crystal; system; functional; remark; q_Bader of the reacting O atom at the transition state [e]; q_Bader of the reacting Ge atom at the transition state [e]
a-SiO2 slab with 4.1 surface OH per nm²; reaction O-H* + GeH4 → O-GeH3* + H2, A = 1.45 nm² per cell; r²SCAN+rVV10; "one patch of a glass that a learned potential made; the slab has a lower form"; -1.58; 1.58